Computed values

Calculations on Rh2SiAs [Pmc2_1] with DFT (PBEsol) yield a density of states within about 0.2 eV of the Fermi energy of 0.182 states/eV per atom.
With DFT (r2SCAN), we obtain for Ta6FeBi2 [P-62m] a density of states within about 0.2 eV of the Fermi energy of 0.610 states/eV per atom.
Calculations on Fe3Zn2Ge [R-3m] (120-degree spin ordering) with DFT (PBEsol) yield a density of states within about 0.2 eV of the Fermi energy of 1.146 states/eV per atom, a largest local spin magnetic moment μ_spin of 1.592 μB and an energy referenced to the calculation started from parallel spins of 206.3 meV per Fe atom.
With vdW-DF-cx, we obtain for Pt8Mg [I4/mmm] a density of states within about 0.2 eV of the Fermi energy of 0.987 states/eV per atom.
Calculations on Y2NBi [P4/nmm] (strained +4.5% in shear between [100] and [001]) with hybrid DFT (HSE06) yield a density of states within about 0.2 eV of the Fermi energy of 0.035 states/eV per atom.
Calculations on GaTi3 [I4/mmm] (under biaxial strain of +3% in the (001) plane) with DFT (PBEsol) yield a density of states within about 0.2 eV of the Fermi energy of 1.066 states/eV per atom, an average vF of 2.314 10⁵ m/s, an E_strain of 16.75 meV per atom and a ⟨σ∥⟩ (tension positive) of 5.614 GPa.
With DFT (r2SCAN), we obtain for CuPtF4 [Immm] (-1.5% strain applied along the [100] axis) a density of states within about 0.2 eV of the Fermi energy of 0.251 states/eV per atom, an electron spin polarization in an energy window around EF of -82.71 %, a largest local spin magnetic moment μ_spin of 0.556 μB, an E_strain of 0.593 meV per atom and a uniaxial normal stress (compression negative) of -0.902 GPa.
With DFT-LDA, we obtain for Pb2In2S3Po2 [P-3m1] a density of states within about 0.2 eV of the Fermi energy of 0.217 states/eV per atom.
Calculations on WYO4 [Cmmm] with TASK yield a density of states within about 0.2 eV of the Fermi energy of 0.405 states/eV per atom.
Calculations on W3HfC2N2 [R-3m] with HISS yield a density of states within about 0.2 eV of the Fermi energy of 0.400 states/eV per atom.
Calculations on Y3RhPd2Ga3 [P-62m] with DFT-LDA yield a density of states within about 0.2 eV of the Fermi energy of 0.707 states/eV per atom.
With DFT (PBEsol), we obtain for PdNiInBi [P4mm] a density of states within about 0.2 eV of the Fermi energy of 0.420 states/eV per atom and an average vF of 5.628 10⁵ m/s.